ordered Cs0.875Li0.125Ge (Pa-3) by r²SCAN -> magnetic moment 0.00 μB per atom
YV4O8 (P2_1/c) by r²SCAN -> magnetic moment 0.54 μB per atom
CuNi4Se5 (Pmma) by r2SCAN+rVV10 -> magnetic moment 0.00 μB per atom
VN2O7 (P2_1/c) by r2SCAN+U+rVV10 -> magnetic moment 0.00 μB per atom
Zn2ZrS4 (R-3m) by r2SCAN+rVV10 -> magnetic moment 0.00 μB per atom
MgAu2S2 (I4_1/a) by r2SCAN+rVV10 -> magnetic moment 0.00 μB per atom
CrNb5O6 (P4/mmm) by r²SCAN -> magnetic moment 0.00 μB per atom
Lu2In3P5 (P3m1) by r2SCAN+rVV10 -> magnetic moment 0.00 μB per atom
Mg3N2 (C2/m) by r²SCAN -> magnetic moment 0.00 μB per atom
Bi2IrO5 (P2_1/c) by r2SCAN+rVV10 -> magnetic moment 0.00 μB per atom
Mn2CoNi2 (C2/m) by r²SCAN -> magnetic moment 0.00 μB per atom
MnSc2AlO6 (P-6m2) by r2SCAN+U (remark: the magnetic order is undecided) -> magnetic moment 0.00 μB per atom
Ti3C (P-3m1) by r²SCAN -> magnetic moment 0.00 μB per atom
NaLaFe2O6 (R32) by r²SCAN -> magnetic moment 0.76 μB per atom
HPC-bismuth oxide by r²SCAN -> magnetic moment 0.00 μB per atom
carbon dioxide (Ima2) by optB86b-vdW -> magnetic moment 0.00 μB per atom